Calculations on a surface Ga atom (bonded to 4 O, and to Cl of the adsorbate; 1.9 Å below the adsorbate-free surface's top heavy atom) beside intact adsorbed BCl3 on InGaZnO4 (amorphous, bare surface) (coverage 0.86 per nm²) with r2SCAN+rVV10 (remark: one small patch, and a learned potential made the glass; partly dissociated, with a bond stretched by over 18%; at best metastable, as a reacted form is lower) yield a length of the shortest gallium–oxygen bond of 1.82 Å, a longest Ga–O bond of 2.04 Å and a substrate–adsorbate bond distance d(Ga–Cl) of 2.38 Å.